## CoAl(110) slab with one Mg atom substituted at the Al site 4.1 Å below its Al/Co-terminated surface
r2SCAN+rVV10 on rescaled rev-vdW-DF2 geometries results
remark: the same calculation in rev-vdW-DF2 missed its lab check on pure metals; the slab may have a lower magnetic state
formation energy of substitutional Mg on the Al site (referenced to the elemental solids): 1.64 eV

## the reaction CH2C(C)C* → CHC(C)C* + H* on Ni(111)
harmonic transition-state theory on RPBE//rev-vdW-DF2 results
log10 k_fwd (s⁻¹) at 200 °C: -0.3
log10 k_fwd (s⁻¹) at 300 °C: 2.0
log10 k_fwd (s⁻¹) at 400 °C: 3.6
log10 of the backward rate constant in site⁻¹ s⁻¹ at 300 °C and unit coverages: 8.5